DFT results

We ran r2SCAN+rVV10 on a neutral V_S center in W2SSe3 (P3m1) (24 atoms per supercell, pure elements as reference) and found that its E_form is 3.88 eV.
When Cu3Al (Pmmn) is calculated with DFT-PBE, the a-axis length is 4.239 Å, the unit-cell parameter b is 5.175 Å, the c-axis lattice parameter is 4.558 Å, the D_calc is 7.228 g/cm3, the average nearest-neighbor distance ⟨dNN⟩ is 2.582 Å and the shortest interatomic distance is 2.577 Å.
When a neutral As_In center (next to 1 As and 3 P) in In2Ga3PAs4 (Cm) (30 atoms per supercell, pure elements as reference) is calculated with rSCAN (remark: doubtful: it includes the strain energy of another functional's geometry), the E_form is 2.24 eV.
When the (010) InGa3As3Sb surface (Cm) (10.4 Å thick film) is calculated with DFT-PBEsol, the surface energy is 0.55 J m⁻².
When Cl substituting for C (site 3 of 4) in TiHfCN (Pm) (25% Cl) is calculated with DFT (r2SCAN), the a-axis length is 6.411 Å, the unit-cell parameter b is 4.503 Å, the c-axis lattice parameter is 7.192 Å, the mean distance between the dopant and its 6 nearest neighbours is 2.414 Å and the volume change per atom is 5.735 %.
When the (11-20) In2GaAs3 surface (P3m1) (8.4 Å thick film) is calculated with DFT-PBE, the ionization potential is 4.91 eV.
When the (111) surface of L12 PtNi3 (Pm-3m) (8.3 Å film) is calculated with DFT-PBEsol, the WF is 5.35 eV.
We ran DFT-PBE on a neutral V_As center (site 2 of 2) in BaSrIn4As4 (P-3m1) (supercell of 30 atoms) and found that its mean radial displacement of the defect's first coordination shell (positive outward) is -0.314 Å and its maximum displacement of a host atom from its unrelaxed position is 0.315 Å.